Computed values

Compound, Space group, Method, Result
V5P3, P63/mcm, r2SCAN, worst-axis resistivity scaling figure of merit ρ_0 × λ 18.4 ×10⁻¹⁶ Ω m²; degree of transport spin polarisation -4 %
CuSiP2, I-42d, r2SCAN, worst-axis resistivity scaling figure of merit ρ_0 × λ 15.6 ×10⁻¹⁶ Ω m²
Pd3IrLa6, P21/c, r2SCAN, worst-axis resistivity scaling figure of merit ρ_0 × λ 42.2 ×10⁻¹⁶ Ω m²
Ga5PtIr4, P4/mmm, r2SCAN, worst-axis resistivity scaling figure of merit ρ_0 × λ 16.5 ×10⁻¹⁶ Ω m²
VCs2I5Cl, Cm, r2SCAN+U+rVV10, worst-axis resistivity scaling figure of merit ρ_0 × λ 655 ×10⁻¹⁶ Ω m²; degree of transport spin polarisation 81 %
PdZr3O, Cmcm, r2SCAN, worst-axis resistivity scaling figure of merit ρ_0 × λ 27.1 ×10⁻¹⁶ Ω m²
Rh4La3CaO12, Pm, r2SCAN, worst-axis resistivity scaling figure of merit ρ_0 × λ 105 ×10⁻¹⁶ Ω m²; degree of transport spin polarisation -94 %
HfZrTiRh, Imm2, r2SCAN, worst-axis resistivity scaling figure of merit ρ_0 × λ 31.7 ×10⁻¹⁶ Ω m²
Pd2ZrSc, P4/mmm, r2SCAN, worst-axis resistivity scaling figure of merit ρ_0 × λ 8.11 ×10⁻¹⁶ Ω m²
Mg2Sr13, P-1, r2SCAN, worst-axis resistivity scaling figure of merit ρ_0 × λ 82.0 ×10⁻¹⁶ Ω m²; degree of transport spin polarisation -18 %
Ga4RhNi2Ca, R-3m, r2SCAN, worst-axis resistivity scaling figure of merit ρ_0 × λ 38.5 ×10⁻¹⁶ Ω m²
Zn8Rh4Ca, I4/mmm, r2SCAN, worst-axis resistivity scaling figure of merit ρ_0 × λ 22.8 ×10⁻¹⁶ Ω m²